When an interstitial B atom in SeZn is calculated with DFT-r2SCAN, the Bader charge of the B atom in charge state +3 is 0.88 e, the Bader charge of the B atom in charge state +1 is 0.50 e, the Bader charge of the B atom in charge state 0 is 0.24 e and the Bader charge of the B atom in charge state -1 is 0.09 e.